Computed values

| Formula | Symmetry | Theory | Result |
|---|---|---|---|
| orthorhombic PbBrCl | #62 | r2SCAN+rVV10 | DOS-weighted average of E − E_VBM over occupied Cl 3p states -1.73 eV |
| tetragonal NaSr2UF8 | #139 | r2SCAN+U | magnitude of CQ(Sr) 4.83 MHz; highest-frequency Sr NQR line 0.805 MHz; zz component of the F electric-field-gradient tensor in its principal axis system 1.48 ×10²¹ V/m²; quadrupole asymmetry parameter for fluorine 0.06 |